Simulation summary

We ran DFT-PBEsol on the band of the Si-O stretch of OH bonded to Si (mixed with the bend of OH bonded to Si; motion of the slab's own bonds; the higher in wavenumber of 2 such; one mode per cell) at the reacting site after the step O-H* + SiH3(NiPr2) → O-SiH3* + HNiPr2 on amorphous SiO2 surface model (OH coverage = 4.1 nm⁻²) (simulation cell of 1.5 nm²) (remark: not checked against measurements; one small patch, and a learned potential made the glass; the product may have lower forms) and found that its infrared intensity per cell for polarization perpendicular to the surface is 1.4 km/mol.
We ran HSE06-D3(BJ)//r²SCAN+rVV10 on the reaction Hf* + 4 Cl* + 3 Hdmae(g) → Hf vacancy + HfCl(dmae)3(g) + 3 HCl(g) (dmae = 2-dimethylaminoethoxide) at a top Hf atom (originally bonded to 4 O and 3 Cl) on chlorinated monoclinic HfO2(-111), with 9.2 Cl per nm² (1.31 nm² cell) (remark: r2SCAN+rVV10 missed its lab check on which materials etch; includes the strain of a crowded layer; may include a rearrangement of the surface) and found that its energy change of the overall reaction per etched atom is 1.57 eV.